{"formula": "rocksalt HfC", "sg": "Fm-3m", "xc": "DFT-r2SCAN", "mean atomic volume [Å³ per atom]": 12.5}
{"formula": "Au2InTe3", "sg": "Cc", "xc": "r²SCAN+rVV10", "mean atomic volume [Å³ per atom]": 31.6}